Calculated properties

Crystal  Space group  Case  Functional  Remark  Result  measured
(001)-oriented α-UB2C surface  -  8.1 Å thick film  DFT-PBEsol  -  density of states N(E) averaged over approximately E_F ± 0.2 eV 1.288 states/eV per atom  -
AgAuCuSn  -  (010) slab, ≈9-Å-thick layer with the outermost Ag substituted by Ni, indices in the ordered crystal's lattice basis  DFT-PBEsol  -  density of states N(E) averaged over approximately E_F ± 0.2 eV 0.466 states/eV per atom  -
(100)-oriented MnNiCu2 surface  I-4m2  7.2 Å thick film  DFT-PBEsol  -  density of states N(E) averaged over approximately E_F ± 0.2 eV 0.525 states/eV per atom; electron spin polarization in an energy window around E_F -40.62 %; maximum spin magnetic moment on a single atom 3.862 μ_B  -
(11-20)-oriented HfAgZn surface  P-6m2  9.0 Å thick film  DFT-r2SCAN  -  density of states N(E) averaged over approximately E_F ± 0.2 eV 0.936 states/eV per atom  -
Ti2SbTe2  R-3m  -  HSEsol  -  density of states N(E) averaged over approximately E_F ± 0.2 eV 0.441 states/eV per atom  -
(11-20)-oriented Nb4SnC2P surface  P-6m2  6.5 Å thick film  DFT-PBEsol  -  density of states N(E) averaged over approximately E_F ± 0.2 eV 0.624 states/eV per atom  -
In8Al  -  (100) slab, slab thickness of about 10 Å  DFT-HSE06  -  density of states N(E) averaged over approximately E_F ± 0.2 eV 0.411 states/eV per atom  -
Rh8Co  I4/mmm  -  DFT-HSE06  not the ground state  density of states N(E) averaged over approximately E_F ± 0.2 eV 0.785 states/eV per atom; electron spin polarization in an energy window around E_F -10.96 %; maximum spin magnetic moment on a single atom 2.427 μ_B  -
PdTaF6  C2/m  -  DFT-r2SCAN  -  density of states N(E) averaged over approximately E_F ± 0.2 eV 0.584 states/eV per atom  -
(110)-oriented MnFeGa surface  I4mm  5.5 Å thick film  DFT-r2SCAN  -  density of states N(E) averaged over approximately E_F ± 0.2 eV 0.453 states/eV per atom; electron spin polarization in an energy window around E_F -21.99 %; maximum spin magnetic moment on a single atom 4.149 μ_B  -
(001)-oriented Ta6Cr5Mn surface  Immm  6.5 Å thick film  DFT-r2SCAN  -  density of states N(E) averaged over approximately E_F ± 0.2 eV 0.804 states/eV per atom; maximum spin magnetic moment on a single atom 2.561 μ_B  -
Ti6CoCu5  C2/m  (001) surface, 18.9 Å film  DFT-PBEsol  -  density of states N(E) averaged over approximately E_F ± 0.2 eV 1.226 states/eV per atom; electron spin polarization in an energy window around E_F 4.11 %; maximum spin magnetic moment on a single atom 0.473 μ_B  -
L10 NiFe  -  -  r2SCAN+rVV10  -  density of states N(E) averaged over approximately E_F ± 0.2 eV 0.565 states/eV per atom; Fermi-surface average of v_F 5.534 10⁵ m/s; electron spin polarization in an energy window around E_F -54.46 %; maximum spin magnetic moment on a single atom 2.874 μ_B  Fe0.5Ni0.5 (alloy, Fm-3m): ordered moment 2.6 μB (for Fe, neutron diffraction and magnetometry)
Sc3Ru2NiSn3  -  (10-10) film, about 13 Å thick (on the ordered crystal's own axes), with Ti for the outermost Sc  DFT-HSE06  -  density of states N(E) averaged over approximately E_F ± 0.2 eV 0.488 states/eV per atom  -
(100)-oriented ZrIr2In surface  I4/mmm  6.4 Å thick film  v2-sregTM  -  density of states N(E) averaged over approximately E_F ± 0.2 eV 0.836 states/eV per atom  -
Ti3Ir2In3  P-62m  -  DFT-PBEsol  -  density of states N(E) averaged over approximately E_F ± 0.2 eV 0.454 states/eV per atom; G_H 75.16 GPa; VRH Young's modulus 193.7 GPa; stiffness matrix element C11 255.6 GPa; stiffness matrix element C12 122.5 GPa; stiffness matrix element C13 88.01 GPa  -
(100)-oriented MgYSc surface  P4/nmm  8.4 Å thick film  WC  -  density of states N(E) averaged over approximately E_F ± 0.2 eV 1.391 states/eV per atom  -
Fe5WSi4  P4/mmm  (110) surface, 5.8 Å film  DFT-HSE06  -  density of states N(E) averaged over approximately E_F ± 0.2 eV 0.328 states/eV per atom  -
UPS  P4/nmm  -  DFT-PBEsol  -  density of states N(E) averaged over approximately E_F ± 0.2 eV 1.616 states/eV per atom; electron spin polarization in an energy window around E_F 69.84 %; maximum spin magnetic moment on a single atom 1.618 μ_B  ordered moment 1.6 μB (ZrSiS type, for U)
(100)-oriented Co3Pt3Ni2 surface  Immm  9.1 Å thick film  DFT-HSE06  -  density of states N(E) averaged over approximately E_F ± 0.2 eV 0.271 states/eV per atom; electron spin polarization in an energy window around E_F -12.95 %; maximum spin magnetic moment on a single atom 2.438 μ_B  -
ZrReSe4  C2/m  nanosheet, 1 ML  DFT-r2SCAN  doubtful: the cells may differ in a second way, such as a distortion that only some of them made, so their differences needn't come from the stated change  density of states N(E) averaged over approximately E_F ± 0.2 eV 0.454 states/eV per atom  -
(11-20)-oriented ordered InTe0.5Se0.5 surface  R-3m  6.4 Å thick film  GAM  -  density of states N(E) averaged over approximately E_F ± 0.2 eV 0.496 states/eV per atom  -
(100)-oriented NiAu2In surface  I4/mmm  4.0 Å thick film  BEEF-vdW  -  density of states N(E) averaged over approximately E_F ± 0.2 eV 0.573 states/eV per atom  -
Ti3Fe2Pd  -  (110) slab, ≈8-Å-thick layer with the outermost Fe substituted by Co, indices in the ordered crystal's lattice basis  AM05  -  density of states N(E) averaged over approximately E_F ± 0.2 eV 0.821 states/eV per atom  -
(0001)-oriented Sc4Ir2Rh surface  R-3m  14.6 Å thick film  optB88-vdW  -  density of states N(E) averaged over approximately E_F ± 0.2 eV 0.522 states/eV per atom  -
Ta5Sn  -  (010) slab, t_film ≈ 14 Å, surface ∥ parent {110}_cubic  DFT-PBEsol  -  density of states N(E) averaged over approximately E_F ± 0.2 eV 0.969 states/eV per atom  -
HfPdAs  P-62m  -  DFT-r2SCAN  -  density of states N(E) averaged over approximately E_F ± 0.2 eV 0.592 states/eV per atom  -
NbNi2Al  P63/mmc  -  DFT-PBEsol  -  density of states N(E) averaged over approximately E_F ± 0.2 eV 0.595 states/eV per atom; G_H 91.38 GPa; VRH Young's modulus 237.4 GPa; stiffness matrix element C11 327.0 GPa; stiffness matrix element C12 134.5 GPa; stiffness matrix element C13 119.2 GPa  -
(101)-oriented V4SiSb2 surface  I4/mcm  6.3 Å thick film  WC  -  density of states N(E) averaged over approximately E_F ± 0.2 eV 1.038 states/eV per atom  -
(010)-oriented BaPd2Al5 surface  Immm  14.6 Å thick film  DFT-r2SCAN  -  density of states N(E) averaged over approximately E_F ± 0.2 eV 0.357 states/eV per atom  -
TiMoSe4  Cm  nanosheet, number of layers: 2  r2SCAN+D3(BJ)-ATM  -  density of states N(E) averaged over approximately E_F ± 0.2 eV 0.526 states/eV per atom  -
(001)-oriented Ta5Ru6Cu surface  Immm  19.7 Å thick film  r2SCAN+D3(BJ)+SOC  -  density of states N(E) averaged over approximately E_F ± 0.2 eV 0.513 states/eV per atom  -